Simulation summary

r²SCAN+D4 run on La3Te2I5 (P21/m) (remark: the crystal is unstable) finished: ΔE for I(s) release = 1.68 eV per atom